First-principles data

We ran DFT (r2SCAN) on CaLa3Te4 (Pm-3m, #221) and found that its theoretical E_gap is 0.00 eV. We ran DFT (r2SCAN) on ScRh(BO3)2 (R-3, #148) and found that its heat of formation is -2.50 eV per atom. When Tl2HgS4 (P212121, #19) is calculated with r²SCAN+rVV10, the net spin moment is 0.00 μB per atom. When the (010) surface of InNbO4 (P2/c) is calculated with DFT (r2SCAN), the valence band maximum below the vacuum level is 7.30 eV. When BeAlSiO3N (P63/m, #176) is calculated with DFT (r2SCAN), the V/N is 10.0 Å³/atom. We ran DFT (r2SCAN) on AlS (Pnnm) and found that its bulk modulus K is 39 GPa. When Zn4Ga2As3I5 (Pmm2) is calculated with DFT (r2SCAN), the bulk modulus K is 33 GPa. We ran hybrid DFT (HSE06) on ZnGe4Se5 (R3m) and found that its theoretical E_g^dir is 1.39 eV and its theoretical electronic band gap E_g with SOC included is 0.89 eV. We ran DFT (r2SCAN) on CuAlAs4 (210) (P41, #76) and found that its valence band maximum below the vacuum level is 5.15 eV. When ZrNb7 (10-11) (R-3m, #166) is calculated with DFT (r2SCAN), the surface energy γ is 2.00 J m⁻². We ran DFT (r2SCAN) on AlSCl (P213, #198) and found that its bulk modulus K is 7 GPa. When Hf2CBi (R-3m, #166) is calculated with DFT (r2SCAN), the density is 13.06 g cm⁻³, the energy above the convex hull of competing phases is 74 meV per atom, the cohesive energy is 6.27 eV per atom and the N(E_F) is 0.49 per eV per atom.